DFT-HSE06 predicts that the hafnium zirconium tungsten phosphide Hf3Zr13W2P18 (P1, no. 1) (pair in the middle configuration) has an electronic density of states near the Fermi level (within about 0.4 eV) of 0.378 states/eV per atom.
DFT-PBEsol gives the Ta-Cu-Zn compound TaCu2Zn3 (P4/mmm, no. 123) an electronic density of states near the Fermi level (within about 0.2 eV) of 0.359 states/eV per atom, a G_H of 66.23 GPa, an aggregate Young's modulus Y (VRH) of 173.3 GPa, an elastic stiffness constant C11 of 232.7 GPa, an elastic stiffness constant C12 of 103.0 GPa and an elastic stiffness constant C13 of 131.5 GPa.